First-principles data

- gas-phase dissociative ionization e⁻ + Zr(NHMe)(OMe)3 → Zr(NHMe)(OMe)2 + OCH3⁺ (rearranged) + 2 e⁻: ωB97M-V//ωB97X-D3(BJ) (remark: not checked against measurements) thermodynamic threshold energy at 0 K 11.99 eV
- the reaction H2* → 2 H* on Ru(0001) precovered with 1.3 chd per nm², 1.59 nm² cell, chd: 1,3-cyclohexadiene: RPBE//rev-vdW-DF2 (remark: the search may have missed a lower arrangement of the layer) E_TS − E_IS, with the adsorbed reactant as initial state 0.13 eV, reverse activation energy relative to the separately adsorbed products 0.78 eV, E_TS relative to the gas-phase reactant -0.13 eV
- amorphous In-Ga mixed oxide with a molar In-to-Ga ratio of 1:1, Ga atom (bonded to 4 O; 3.86 Å from the defect) at an O vacancy holding one H (charge -1; as H on metal; the missing O was bonded to 3 In and 1 Ga; nearest metals In at 2.0 Å, Ga at 2.1 Å, In at 2.2 Å, In at 2.4 Å and Ga at 3.2 Å): DFT (r2SCAN) (remark: such values missed their lab check; a learned potential made the glass; it may ionize in a larger cell; metals trap two of the electrons, and in HSE06 such forms are almost never as stable as charge +1) NQCC C_Q for Ga-71 6.1 MHz, quadrupole asymmetry parameter η 0.20
- gas-phase reaction SiH3(iBu) → SiH2 + isobutane: transition-state theory on ωB97M-V//PBE0-D3(BJ) (remark: not checked against measurements) log10 k_uni (s⁻¹) in the high-pressure limit at 200 °C -19.1, log10 k_uni (s⁻¹) in the high-pressure limit at 300 °C -13.4, log10 k_uni (s⁻¹) in the high-pressure limit at 400 °C -9.4
- rutile titanium(IV) oxide in P42/mnm, No. 136, vacancy on the O sublattice (V_O), charge +1, spin 1/2, about Cs symmetry, nucleus: Ti with 5 O at 1.75 to 1.98 Å, 2.84 Å from the atom with the most spin: hybrid DFT (HSE06) (remark: not checked against measurements; the defect's images may have set the spin's place; its structure isn't quite that of the measured centre) nuclear quadrupole coupling constant C_Q of ⁴⁷Ti 50.0 MHz, η 0.83
- gallium mononitride (GaN) in P63mc, No. 186, wurtzite structure, in shear on (11-22) along [-1-123], other stresses relaxed: RPBE true shear stress τ at γ = 21% 17.6 GPa, true shear stress τ at γ = 24.5% 18.6 GPa, true shear stress τ at γ = 28% 18.8 GPa, true shear stress τ at γ = 31.5% 18.1 GPa
- amorphous In-Zn mixed oxide with a molar In-to-Zn ratio of 1:5, O atom (bonded to 1 In and 3 Zn; 3.20 Å from the defect) at interstitial H (charge +1; as a hydroxyl; nearest metals Zn at 2.4 Å, Zn at 2.5 Å, Zn at 2.6 Å, Zn at 2.6 Å and Zn at 2.7 Å): DFT (r2SCAN) (remark: not checked against measurements; a learned potential made the glass; includes a lasting rearrangement of the glass; without the cell's charged background, about 0.2 eV higher per unit of positive charge; with the core hole its sign may differ) initial-state O 1s core-level shift (CLS) from the mean O binding energy in the defect-free film 0.32 eV, initial-state contribution to the O 1s binding energy shift, referenced to the same atom with no defect present 0.05 eV
- Al(N(CH3)2)F adsorbate on the RhAl(110) slab with a terminating layer of Al and Rh: optB88-vdW//rev-vdW-DF2 (remark: the same calculation in rev-vdW-DF2 missed its lab check) formation energy relative to Al(s), CH4(g), NH3(g), HF(g) and H2(g) -2.21 eV
- iridium (Ir), diffusion of Ir-site Sn via Ir vacancies, path: the lowest for long-range travel: DFT (r2SCAN) (remark: the same calculation in PBEsol missed its lab check) activation volume for migration (positive when the barrier increases with pressure) 3.4 Å3, biaxial strain sensitivity of the activation energy for migration, (111) plane, tension positive, signed minimum over orientations -158 meV/%, dE_m/dε for in-plane biaxial strain, (111) plane (ε > 0 in tension, max. over orientations) -92 meV/%, smallest signed change in migration barrier per unit tensile strain over all orientations, uniaxial stress along [100] -176 meV/%, max. dE_m/dε over orientations (uniaxial stress ∥ [100], tensile ε > 0) 35 meV/%
- atomic O adsorbed on Mo(110) precovered with 1.7 C6H6 per nm², 1.75 nm² cell: RPBE//rev-vdW-DF2 (remark: the same calculation in rev-vdW-DF2 missed its lab check on clean surfaces) formation energy with H2O(g) and H2(g) as reference states -1.42 eV
- SrTiO3 (perovskite, 4 f.u. cell, 1 Hf in place of Ti), (001) film at -3% biaxial strain, space group P4, pseudocubic axes a ≤ b, single domain at 0 K and fixed strain: DFT-PBEsol (remark: the same calculation in r2SCAN+rVV10 missed its lab check; for one orientation of the dopants; the cell is polar, so this may be a frozen ferroelectric's response; r2SCAN+rVV10 missed a lab check of how strain shifts anatase's soft mode; omits the quantum motion that keeps real SrTiO3 non-polar) P_ind normal to the film (E = 1 MV/cm, softer sense) 3.69 μC cm⁻², energy-storage density W at 1 MV/cm normal to the film in the softer sense 1.86 J/cm³
- diamond (carbon), B–vacancy complex (B_C–V_C), in its lowest form at each charge: hybrid DFT (HSE06) relaxation volume in charge state +1 with the Fermi level at the valence band maximum 1.5 Å3, relaxation volume (charge state +1, electron reservoir at the CBM) 2.4 Å3, dΔE_f/dε for (001) in-plane biaxial strain (positive in tension), q = +1, ε_F = 0 at the VBM -79 meV/%, minimum ∂E_form/∂ε over orientations, uniaxial tension along [110] with lateral relaxation, charge state +1, Fermi level at E_v -61 meV/%, max. dE_f/dε over orientations (uniaxial stress ∥ [110], tensile ε > 0, q = +1, E_F = E_VBM) -18 meV/%
- amorphous InGaZnO4 of low density (4.75 g/cm³), Zn atom (bonded to 4 O; 2.80 Å from the defect) at an O vacancy (charge 0; the missing O was bonded to 2 In and 1 Zn; nearest metals In at 2.1 Å, In at 2.2 Å, Zn at 2.5 Å, Zn at 2.8 Å and Zn at 3.6 Å): LAK on r²SCAN geometries (remark: such values missed their lab check; a learned potential made the glass) C_Q(⁶⁷Zn) 31.8 MHz
- baddeleyite (zirconium(IV) oxide), Zr self-interstitial (Zr_i), in its lowest form at each charge: DD-r²SCAN (remark: not checked against measurements) (+2/+3) triple donor level above the valence band 4.12 eV, pressure coefficient of the (+3/+2) transition level relative to the valence band maximum -19 meV/GPa, pressure coefficient of E_C − ε(+3/+2) 21 meV/GPa
- gaseous GeH2(NH2)2, name: diaminogermane: ωB97M-V//ωB97X-D3(BJ) contribution of nitrogen 2p atomic orbitals to the molecular orbital that loses an electron on vertical ionization 90 %, contribution of hydrogen 1s atomic orbitals to the molecular orbital that loses an electron on vertical ionization 7 %, r_rms (ionized orbital, vertical ionization) 1.8 Å
- gaseous HOCH2CH2OH⁺, doublet, cation of: ethylene glycol: ωB97X-D3(BJ) vibrational zero-point energy 2.309 eV
- 8-formula-unit anatase TiO2 cell containing 1 Nd_Ti and 1 F_O, lowest arrangement found, stress-free, space group Cm: r²SCAN+rVV10 (remark: not checked against measurements) mean titanium–ligand distance 1.938 Å, Ti-site ECoN 5.8, mean neodymium–ligand distance 2.316 Å, Nd-site ECoN 5.7
- orthorhombic Pca2₁ Hf0.5Zr0.5O2, (111) film at -1% biaxial strain, one quasi-random Hf16Zr16O64 cell, uniform polarization reversal through the tetragonal structure: DFT (LDA) (remark: not checked against measurements) activation barrier for ferroelectric switching 57.7 meV per formula unit, half of the polarisation reversal 2P_s along the c-axis 58.7 μC cm⁻²
- low quartz (silicon(IV) oxide), B–Cu complex (B_Si–Cu_i), in its lowest form at each charge: DFT (r2SCAN) (remark: the supercell may bias an open shell's anisotropy; not checked against measurements) dΔE_f/dε for (001) in-plane biaxial strain (positive in tension), q = +1, ε_F = 0 at the VBM 9 meV/%, minimum ∂E_form/∂ε over orientations, uniaxial tension along [100] with lateral relaxation, charge state +1, Fermi level at E_v -23 meV/%, max. dE_f/dε over orientations (uniaxial stress ∥ [100], tensile ε > 0, q = +1, E_F = E_VBM) 27 meV/%
- the gas-phase dissociative electron attachment e⁻ + ZrCpBr2 → ZrCpBr + Br⁻: PBE0-D3(BJ)//ωB97X-D3(BJ) (remark: not checked against measurements) thermodynamic threshold energy at 0 K 1.16 eV
- elemental rhodium (Rh) in Fm-3m, No. 225, suspended (100)-oriented film, 1.71 nm in thickness,, 9 atomic layers: DFT (r2SCAN) (remark: this method missed its lab check on elements' work functions) WF 5.07 eV
- S substituting for Co at the coincidence interface of B20 CoSi(001) with two sheets of graphene, most stable site, one solute atom per 0.77 nm², matched at 4:15 surface cells, rotated by 15°, graphene strained by 0.8% and -3%: r²SCAN+rVV10 (remark: an idealized interface, with no sites tried inside the graphene; may not be fully relaxed; the host has moments that may be an artifact; the interface was relaxed in a higher electronic state) nearest Co neighbour distance from the S solute 2.19 Å, nearest Si neighbour distance from the S solute 2.22 Å, nearest C neighbour distance from the S solute 2.83 Å, Bader charge on the S solute atom -1.13 e, volume of the Voronoi polyhedron around the S solute 18.4 Å3
- electron-impact ion-pair formation from gas-phase ICN giving I⁺ and CN⁻, parent molecule: cyanogen iodide: CCSD(T)//ωB97X-D3(BJ) (remark: not checked against measurements) thermodynamic threshold energy at 0 K 9.65 eV
- amorphous In-Ga-Zn-O (In:Ga:Zn = 1:3:6), O atom (neighbours Zn at 1.94 Å (which has 4 O), Zn at 1.95 Å (5 O), Zn at 1.97 Å (4 O), In at 2.08 Å (6 O)), defect-free, quenched sample 2, 1 eV broadening, energy scale calibrated to ZnO's measured peak: r²SCAN with half a core hole (remark: such values missed their lab check; a learned potential made the glass) O K-edge absorption onset at a cross section of 0.25 Mb 532.21 eV, O K-edge XAS centroid (528–548 eV) 539.08 eV, E_peak (O K-edge XAS, peak 1 of 2) 536.0 eV, energy of the 2nd of 2 maxima in the oxygen K-edge X-ray absorption spectrum 539.3 eV